Computed values

v2-sregTM predicts that the (010) surface of SrCaAg3 (Cmcm) (13.9 Å film) has a N(E) within ~0.2 eV of E_F of 0.550 states/eV per atom.
HSE predicts that orthorhombic Bi₃SbS₆ (Cmc2₁, #36) has a calculated min. direct gap of 2.040 eV.
vdW-DF-cx predicts that orthorhombic MoRuAl₄(010) surface (Cmmm, #65) (12.7 Å thick film) (remark: doubtful: it includes the strain energy of another functional's geometry) has a surface energy σ of 1.36 J m-2.
r²SCAN+rVV10 predicts that a sulfur-on-selenium substitution (site 1 of 2) in trigonal Nb₂MoSe₂Te₄ (P3m1, #156) (1 out of 8) has a lattice parameter a of 3.532 Å, a c-axis lattice parameter of 21.31 Å, a mean distance between the dopant and its 3 nearest neighbours of 2.467 Å and a relative change in mean atomic volume of -0.487 %.
r²SCAN gives a neutral vacant phosphorus site (site 3 of 3) in orthorhombic Ga₆P₃As₂Sb (Pmm2, #25) (24-atom cell, chemical potentials of the pure elements) a defect formation enthalpy ΔH_f of 2.98 eV.
HSE06+D3(BJ) predicts that a nanosheet of monoclinic ordered PtS₁.₂₅Te₀.₇₅ (Pm, #6) (1-layer) (remark: doubtful: it includes the strain energy of another functional's geometry) has a formation energy from the elements of -0.34 eV per atom.
HISS gives the (100) surface of Cd3Zn2S3Se2 (Imm2) (4.0 Å film) (remark: doubtful: it includes the strain energy of another functional's geometry) a surface energy σ of 0.33 J m-2.
RPA@r²SCAN gives NaLiMgCoF6 (R3) an alloy formation enthalpy from the R3 parent compounds Li₂MgCoF₆ and Na₂MgCoF₆ of 22.94 meV/atom.